DFT results

## L21 AlCu2Ti, +1.5% uniaxial strain along [110]
EAM (force field) results
remark: without LO-TO splitting
highest Γ-point phonon frequency: 261 1/cm

## ZrTaSi (P4/nmm)
GGA-PBEsol results
out-of-plane (c-axis) ρλ product: 28.52 10⁻¹⁶ Ω m²

## YLaO3 (P-3m1, no. 164), at 7.5 GPa
GW (G0W0@r²SCAN) results
computed smallest direct gap: 5.444 eV

## Cu2YMgSi2 (P-3m1, no. 164)
MS-PBEl results
DOS near EF (about ±0.2 eV): 0.351 states/eV per atom

## Nb3V2N5 (P-6m2, no. 187)
mBEEF results
mean atomic volume: 9.9 Å³/atom

## Nb (Im-3m), -2% biaxial strain in the (001) plane
SevenNet-0 (machine-learned potential) results
E_strained − E_unstrained: 6.536 meV per atom
mean in-plane stress (negative in compression): -2.870 GPa

## chalcopyrite AlCuSe2, +1.5% uniaxial strain along [110]
LC-ωPBE results
remark: without LO-TO splitting
highest Γ-point phonon frequency: 389 1/cm

## chalcopyrite AlGaN2, +0.8% biaxial strain in the (100) plane
r²SCAN results
mean atomic volume: 11.0 Å³/atom